InAsO4 in I41/a by DFT (LDA) → lowest optical phonon at the zone centre (negative if imaginary) 124.8 cm⁻¹
Y<sub>2</sub>Ag<sub>2</sub>Te (yttrium silver telluride) in P-6m2 by HSEsol → volume 25.8 Å³/atom
ZnGa2SeSTe2 in P1, -3% biaxial strain in the (100) plane by v2-sregTM → calculated band gap 1.62 eV
Sr<sub>2</sub>Zn<sub>2</sub>O<sub>2</sub>SeTe in P3m1, on the lattice of Ba2Zn2O2SeTe by hybrid DFT (HSE06) → calculated smallest direct gap 1.688 eV
PdCuZnAl in P4mm by SCAN → volume 13.2 Å³/atom
TlSbF<sub>4</sub> in C2 by hybrid DFT (HSE06) → calculated smallest direct gap 5.468 eV
InAlN<sub>2</sub> (indium aluminum nitride) in P3m1, +1% uniaxial strain along [0001] by DFT-PBEsol → volume 13.0 Å³/atom
Ta4Nb3 in P6/mmm by TPSS → density of states within about 0.4 eV of the Fermi level 0.983 states/eV per atom
Cd<sub>4</sub>HgSSeTe<sub>3</sub> in Cm by Stillinger-Weber (force field) → volume 30.6 Å³/atom
intermetallic Ti<sub>4</sub>RhPd in P4/mmm by DFT-PBEsol → bulk modulus 165 GPa
Nb<sub>3</sub>Mo<sub>3</sub>Ge<sub>2</sub>Si in P-62m by HSE12s → volume 15.5 Å³/atom
Ru2PtAg in Pmmm by PET-OMAD-S (machine-learned potential) → shear modulus (Hill average) 96.49 GPa, Young's modulus (Hill average) 252.4 GPa, Poisson's ratio (Hill average) 0.308, longitudinal speed of sound in a polycrystal 4.903 km/s, transverse speed of sound in a polycrystal 2.584 km/s, elastic Debye temperature 352.7 K
Sn<sub>2</sub>Si<sub>3</sub> (tin silicide) in Imm2, at 6 GPa by hybrid DFT (HSE06) → volume 23.7 Å³/atom
V<sub>4</sub>Co<sub>4</sub>SiGe<sub>3</sub> in P-43m, at 8 GPa by evGW0@PBEsol → calculated smallest direct gap 1.410 eV
Zr<sub>3</sub>S<sub>2</sub>Se<sub>4</sub> in P-3m1, on the lattice of Pt3S2Se4 by TM → density of states within about 0.2 eV of the Fermi level 0.175 states/eV per atom
Gd2In in P63/mmc by PBEsol+U+SOC → density of states within about 0.4 eV of the Fermi level 0.964 states/eV per atom, largest spin moment on one atom 7.100 μB, largest orbital moment on one atom, in size 0.015 μB
GeC (germanium carbide) in P4<sub>2</sub>/mnm by PBEsol+D3(BJ) → calculated smallest direct gap 2.186 eV
CdZnSeTe in I2<sub>1</sub>2<sub>1</sub>2<sub>1</sub>, at 8 GPa by Stillinger-Weber (force field) → volume 25.1 Å³/atom
HgSnAs2 in I-42d by hybrid DFT (HSE06) → formation energy -0.08 eV/atom
AgInZrSe<sub>3</sub> (silver indium zirconium selenide) in P2<sub>1</sub>/m by hybrid DFT (HSE06) → calculated band gap 0.99 eV
K<sub>3</sub>GeSe<sub>3</sub> in C2/m, -3.6% biaxial strain in the (010) plane by DFT (r2SCAN) → longest distance from Se to its first shell of neighbours 2.361 Å, strain normal to the (010) plane 2.821 %
HfS<sub>2</sub> (hafnium disulfide) in R-3m, -0.5% uniaxial strain along [0001] by HSE06+D3 → calculated smallest direct gap 2.950 eV, energy relative to the unstrained cell -0.030 meV/atom, uniaxial stress, positive in tension -0.129 GPa
Zn<sub>5</sub>S<sub>2</sub>Se<sub>3</sub> in I-4m2 by Stillinger-Weber (force field) → volume 21.7 Å³/atom
CoAsTe in Pmn2<sub>1</sub> by hybrid DFT (HSE06) → density of states within about 0.2 eV of the Fermi level 0.066 states/eV per atom
GdTeCl in P4/nmm by PBEsol+SOC → calculated band gap 0.00 eV
epsilon-indium monoselenide in P-6m2, +1.6% uniaxial strain along [0001] by DFT (LDA) → volume 27.9 Å³/atom
Dy<sub>4</sub>Pt<sub>4</sub>BiSb<sub>3</sub> (dysprosium platinum bismuth antimonide) in P-43m by DFT-PBEsol → lattice constant a 6.568 Å, density 11.75 g/cm³, mean distance to the nearest neighbour 2.828 Å
In<sub>2</sub>STe<sub>2</sub> in Imm2 by DFT (r2SCAN) → formation energy -0.53 eV/atom
Ba2SrNa in P4mm by DFT (r2SCAN) (remark: doubtful) → resistivity at 300 K 62.5 μΩ cm
Sr<sub>2</sub>AgCuS<sub>4</sub> (strontium silver copper sulfide) in C2/m by DFT (r2SCAN) → volume 24.0 Å³/atom
intermetallic Mg<sub>6</sub>LaHf in P4/mmm by BLYP → formation energy 0.03 eV/atom
CaHfPt2 in P4/mmm by DFT-PBEsol → resistivity times mean free path, ρλ (mean over directions) 11.63 10⁻¹⁶ Ω m², resistivity times mean free path, ρλ (in the basal plane) 11.24 10⁻¹⁶ Ω m², resistivity times mean free path, ρλ (along c) 12.51 10⁻¹⁶ Ω m², Poisson's ratio (Hill average) 0.327, longitudinal speed of sound in a polycrystal 3.571 km/s, transverse speed of sound in a polycrystal 1.809 km/s